Calculated properties

SbScO₃ [R3m, #160] by DFT-PBEsol → conduction-band effective mass 0.59 mₑ
TlMoOCl₄ [C2, #5] by rVV10 → B_0 21 GPa
AuRhLa₂ [Amm2, #38] by revTPSS (remark: doubtful: it includes the strain energy of another functional's geometry) → heat of formation -0.6 eV/atom
MgZn3S3Te [P3m1] by DFT-HSE06 → heat of formation -1.0 eV/atom
Sc₂GeS [R-3m, #166] by vdW-DF3-opt1 → heat of formation -1.5 eV/atom
Hf2Cr3Pt [R-3m] by DFT-r2SCAN → theoretical energy band gap 0.0 eV
PtTiSc₂N [P4/mmm, #123] by PET-OMat-S (machine-learned potential) → B_0 142 GPa
YLaSiSe [R3m, #160] by DFT-r2SCAN → basal-plane ρλ 78.29 10⁻¹⁶ Ω m², c-axis resistivity–mean free path product 100.1 10⁻¹⁶ Ω m²